Simulation summary

ordered Cd0.25Zn0.75Te(11-20) surface (space group #160), 8.7 Å thin film | HSE06 | theoretical min. direct gap 2.511 eV
Ti3Nb2Al2(0001) surface (space group #166), 13.3 Å thin film | AM05 | density of states within about 0.2 eV of the Fermi energy 1.155 states/eV per atom
Hf2Zr2S7Se (space group P3m1), neutral Hf interstitial, 48-atom cell | r2SCAN+D3(BJ) (remark: doubtful) | total spin moment m_s of the cell 0.444 Bohr magnetons | highest spin magnetic moment among all atomic sites 0.040 Bohr magnetons
ZrMo2O8 (space group #164), Zn replacing Mo (ZnMo), x_Zn = 25% | LDA (remark: doubtful: the moment doesn't fit the electron count, so bands are partly filled on this k-mesh) | total spin moment m_s of the cell 2.492 Bohr magnetons | highest spin magnetic moment among all atomic sites 0.609 Bohr magnetons
SrZnC2O6 (space group R-3) | HSE06 | theoretical width of the largest electronic gap close to E_F 6.049 eV | theoretical HOMO-LUMO gap 6.049 eV
Pd3NiGe4 (space group #6), neutral vacancy on the Pd sublattice (VPd) (site 2 of 3), 32-atom simulation cell | LDA | density of states within about 0.4 eV of the Fermi energy 0.317 states/eV per atom
MgHfBi (space group #139), Ti replacing Hf (TiHf), 1/10 substitution | r²SCAN | density of states within about 0.4 eV of the Fermi energy 0.431 states/eV per atom
ThRuSi3 (space group #107) | r2SCAN+D3(BJ)-ATM | density of states within about 0.4 eV of the Fermi energy 0.345 states/eV per atom
HfSeTe (space group #216) | r²SCAN | lattice parameter a 11.22 angstrom | crystallographic density D_x 7.243 g/cm^3 | nearest-neighbor distance averaged over all atoms 2.754 angstrom | smallest interatomic separation 2.684 angstrom
InNbO4 (space group Pnc2) | HSE06 | lattice parameter a 5.193 angstrom | unit cell dimension b 4.813 angstrom | unit cell dimension c 5.802 angstrom
Pt3AgCu8, (001) film, about 13 Å thick ({111} on the underlying cubic axes), with Co for the outermost Cu | r²SCAN | highest spin magnetic moment among all atomic sites 2.188 Bohr magnetons
Mg2Si (space group #129), neutral vacancy on the Si sublattice (VSi), 24-atom simulation cell | mBEEF (remark: doubtful) | density of states within about 0.4 eV of the Fermi energy 0.228 states/eV per atom